compound	symmetry	system	theory	remark	result
WC	P-6m2	interstitial N, most stable site, N takes a site of C and pushes that atom out, N next to 1 C, host C displaced off the lattice sites, N taken from NH3 with release of H2	DFT (r2SCAN)	not checked against measurements	solution energy (without zero-point energy) 4.86 eV; solution energy (with zero-point energy) 4.51 eV
alpha-Al2O3	R-3c	interstitial Co, charge +1, spin 1, about S6 symmetry, nucleus: Co with 6 O at 2.05 Å and 2 Al at 2.18 Å, part of the defect and with the most spin	r2SCAN on HSE06 geometries	not checked against measurements	quadrupole coupling eQVzz/h of ⁵⁹Co 20.2 MHz
otherwise H-covered Si(110)	-	band of the bend of SiH bonded to three Si (4 modes per cell) beside the reacting site before the step AsH3(g) → AsH2* + H* (at two bonded surface atoms (bare Si and bare Si)), 1.3 nm² cell	r2SCAN+rVV10	not checked against measurements	infrared intensity (per cell, field normal to the surface) 2.4 km/mol
monoclinic gallium(III) oxide	-	Zr–vacancy defect pair (ZrGa–VGa), on Ga bonded to 4 O at 1.84 Å on average and Ga bonded to 4 O at 1.84 Å on average, magnetization 2 μB per cell at charge +2 and 1 μB per cell at charge +1	HISS	the same atoms are lower as another defect; one charge is never the lowest (negative U); the pair isn't bound at some charges; such values missed their lab check	vertical emission energy if radiative (electron capture at charge +2) 0.86 eV; vertical photoionization energy (electron release from charge +1) 5.32 eV